First-principles data

Crystal, Case, Theory, Remark, Shift of the onset of the O K-edge absorption (relative to the same atom without the defect) [eV], Shift of the centroid of the O K-edge absorption (relative to the same atom without the defect) [eV]
"amorphous multicomponent oxide with In, Ga and Zn cations in a mole ratio of 2:1:2", "O atom (neighbours Ga at 1.83 Å (which has 4 O), Ga at 1.86 Å (3 O), Zn at 1.93 Å (4 O); 2.71 Å from the defect) at an O vacancy (charge 0; the missing O was bonded to 3 In and 1 Ga; nearest metals Ga at 1.8 Å, In at 2.0 Å, In at 2.4 Å, In at 2.5 Å and Ga at 3.5 Å)", r2SCAN with a full core hole, such values missed their lab check; a learned potential made the glass, -0.28, -0.08